| Crystal | Symmetry | Functional | Local spin moment on W [μB] |
|---|---|---|---|
| Cl₄W | C2/m | rev-vdW-DF2 | 0.00 |